orthorhombic Ba4B11O20F [Cmc2_1] / PBE+D3 / computed minimum direct band gap 5.09 eV
NaYbS2 [R-3m], on the r2SCAN structure / HSE06 / computed minimum direct band gap 2.24 eV
monoclinic Na2Ti6O13 (sodium hexatitanate) [C2/m] / optB88-vdW / computed minimum direct band gap 3.02 eV; vs measured: band gap 3.5 eV (powder)
tetragonal europium orthovanadate [I4_1/amd], geometry: r2SCAN / r²SCANh / computed minimum direct band gap 2.25 eV